{"compound": "single W adatom on Ta(110) with Sn in a quarter of its top layer", "method": "r2SCAN+rVV10", "remark": "the added element's arrangement is assumed", "nearest-neighbor Ta distance at the lowest-energy site [angstrom]": 2.43, "height above the topmost atom of the clean surface at the most stable adsorption site [angstrom]": 1.13, "net Bader charge at the lowest-energy adsorption site [e]": -0.56, "abs(ms) of the adatom from Hirshfeld partitioning, lowest-energy adsorption site [Bohr magnetons]": 0.00}